| compound | case | functional | remark | bond dissociation energy (BDE) at 0 K [eV] |
|---|---|---|---|---|
| gas-phase CoOBr2 fragmenting into CoBr2 and atomic oxygen | - | B2GP-PLYP-D3(BJ)//ωB97X-D3(BJ) | not checked against measurements | 1.14 |
| gas-phase dissociation CF3CF=CH2 → CF3 + CH2=CF | parent molecule: 2,3,3,3-tetrafluoropropene | CCSD(T)//ωB97X-D3(BJ) | not checked against measurements | 4.61 |
| the gas-phase dissociation tmeda → (CH3)2NCHCH2N(CH3)2 + H | parent molecule: tetramethylethylenediamine | PBE0-D3(BJ)//ωB97X-D3(BJ) | not checked against measurements | 3.59 |
| gas-phase dissociation PhOMe → OPh + CH3 | parent molecule: anisole | r²SCAN-D4//ωB97X-D3(BJ) | not checked against measurements | 2.41 |
| AlCl → Al + Cl (gas phase) | - | PBE0-D3(BJ)//ωB97X-D3(BJ) | not checked against measurements | 5.10 |
| gas-phase dissociation CoCl2(NCMe) → CoCl2 + MeCN | NCMe: acetonitrile | B2GP-PLYP-D3(BJ)//ωB97X-D3(BJ) | not checked against measurements | 0.91 |
| gas-phase dissociation NHtBu → NtBu + H | parent molecule: tert-butylaminyl radical | r²SCAN-D4//ωB97X-D3(BJ) | not checked against measurements | 3.58 |
| gas-phase dissociation NHEt → NEt + H | parent molecule: ethylaminyl radical | B2GP-PLYP-D3(BJ)//ωB97X-D3(BJ) | not checked against measurements | 3.57 |
| Mn–OAc bond cleavage in gas-phase Mn(OAc) | - | PBE0-D3(BJ)//ωB97X-D3(BJ) | not checked against measurements | 3.76 |
| gas-phase dissociation NHEt → CH2=NH + CH3 | parent molecule: ethylaminyl radical | ωB97M-V//ωB97X-D3(BJ) | not checked against measurements | 0.91 |
| removal of NH2 from gaseous SnF(NH2) to leave SnF | - | PBE0-D3(BJ)//ωB97X-D3(BJ) | not checked against measurements | 3.26 |
| Rh–N2 bond cleavage in gas-phase Rh(N2) | - | ωB97M-V//ωB97X-D3(BJ) | not checked against measurements; a ground state's spin is unsure; an atom's spin-orbit lowering may be too small | 0.96 |
| the gas-phase dissociation InH2(hmds) → InH(hmds) + H | hmds: bis(trimethylsilyl)amido | r²SCAN-D4//ωB97X-D3(BJ) | not checked against measurements | 2.81 |
| gas-phase dissociation InMe(NMe2) → In(NMe2) + CH3 | - | B2GP-PLYP-D3(BJ)//ωB97X-D3(BJ) | not checked against measurements | 0.67 |
| gas-phase dissociation ZrMeCl3 → ZrCl3 + CH3 | - | PBE0-D3(BJ)//ωB97X-D3(BJ) | not checked against measurements | 2.95 |
| gas-phase dissociation InMe2F → InMeF + CH3 | - | CCSD(T)//ωB97X-D3(BJ) | not checked against measurements | 2.67 |
| gas-phase MnOF fragmenting into MnO and atomic fluorine | - | r²SCAN-D4//ωB97X-D3(BJ) | not checked against measurements | 4.63 |
| gas-phase C2F3Br fragmenting into C2F3 and atomic bromine | parent molecule: bromotrifluoroethylene | PBE0-D3(BJ)//ωB97X-D3(BJ) | not checked against measurements | 3.47 |
| gas-phase dissociation InMe2(nBu) → InMe(nBu) + CH3 | - | B2GP-PLYP-D3(BJ)//ωB97X-D3(BJ) | not checked against measurements | 2.65 |
| gas-phase HfOCl fragmenting into HfO and atomic chlorine | - | r²SCAN-D4//ωB97X-D3(BJ) | not checked against measurements | 4.77 |
| the gas-phase dissociation Ti(NMe2)4 → Ti(NMe2)3 + NMe2 | - | PBE0-D3(BJ)//ωB97X-D3(BJ) | not checked against measurements | 3.25 |
| gas-phase dissociation Hf(NH2)2(NMe2) → Hf(NH2)(NMe2) + NH2 | - | B2GP-PLYP-D3(BJ)//ωB97X-D3(BJ) | not checked against measurements | 4.27 |
| gas-phase GaI3 fragmenting into GaI2 and atomic iodine | - | CCSD(T)//ωB97X-D3(BJ) | not checked against measurements | 2.77 |
| gas-phase dissociation Hf(NEt2) → Hf + NEt2 | - | r²SCAN-D4//ωB97X-D3(BJ) | not checked against measurements; an atom's spin-orbit lowering may be too small | 3.80 |